Calculated properties

| Formula | Symmetry | Case | Method | Remark | Result |
|---|---|---|---|---|---|
| Nb5WC3B3 | P3m1 | at 7.5 GPa | DFT-PBE | - | density of states within about 0.4 eV of the Fermi level 0.431 states/eV per atom |
| TiCrO<sub>3</sub> | R32 | (0001) in-plane biaxial strain of +3% | DFT-PBE | - | strain normal to the (0001) plane -2.897 % |
| LaBiAl<sub>2</sub>O<sub>6</sub> | P4<sub>2</sub>/mcm | uniaxial [100] strain of +1.5% | DFT-PBEsol | - | lattice constant c 7.577 Å; density 7.640 g/cm³; mean distance to the nearest neighbour 2.016 Å; shortest distance from Al to its first shell of neighbours 1.894 Å; longest distance from Al to its first shell of neighbours 1.918 Å; mean transverse strain -0.339 % |
| Al<sub>4</sub>P<sub>2</sub>AsSb | P-42m | uniaxial [110] strain of -2.4% | B3PW91 | - | calculated smallest direct gap 1.490 eV |
| Cd<sub>6</sub>S<sub>3</sub>Se<sub>2</sub>Te | Cm | uniaxial [100] strain of -1% | Stillinger-Weber (force field) | - | volume 27.0 Å³/atom |
| Ta<sub>2</sub>CN | P-6m2 | - | BLYP | - | volume 11.6 Å³/atom |
| Sc<sub>3</sub>AlN<sub>4</sub> | Pmmm | (100) in-plane biaxial strain of +1.5% | TPSS | - | calculated smallest direct gap 0.402 eV |
| CaFe<sub>2</sub>B<sub>2</sub>O<sub>6</sub> | I4/mcm | - | PBE+U | - | volume 12.5 Å³/atom |
| Ti<sub>2</sub>TaMoSi<sub>4</sub> | Pmm2 | (001) in-plane biaxial strain of +0.75% | WC | - | density of states within about 0.2 eV of the Fermi level 0.476 states/eV per atom |
| ZrSiC<sub>2</sub> | P3m1 | - | revPBE | doubtful: it includes the strain energy of another functional's geometry | energy of formation -0.07 eV/atom |
| Ga3AlP4 | Amm2 | at 4.5 GPa | DFT (LDA) | - | volume 19.2 Å³/atom |
| PtInSn | Pmmn | - | DFT-PBEsol | - | energy of formation -0.50 eV/atom |